First-principles data

* hydroxylated wurtzite ZnO(0001), with 5.6 bridging OH per nm², surface Zn atom (bonded to 4 O; 1.3 Å below the adsorbate-free surface's top heavy atom; one of 4 alike) beside intact adsorbed SiF4, coverage 0.92 per nm²: r2SCAN ΔSCF on r2SCAN+rVV10 geometries (remark: its lab check passed, but had no case like this; the slab has an unscreened polarization field; a bond of the surface opens) final-state component of the Zn 2p3/2 CLS (referenced to the substrate line) 0.20 eV